Calculations on a neutral beryllium-site vacancy (V_{Be}) (10-fold site) in Be12Mo in I4/mmm (52-atom cell, Mo-rich) with DFT (PBEsol) yield an E_form of 1.57 eV.